Simulation summary

According to DFT-HSE06, NaCl-type LuS (r²SCAN geometry) has a Fermi velocity averaged over the Fermi surface of 11.4 ×10⁵ m/s.